{"formula": "NbMo5", "sg": "P2/m", "xc": "PET-MAD-S 1.6 (machine-learned potential)", "cell volume per atom [Å³/atom]": 16.1}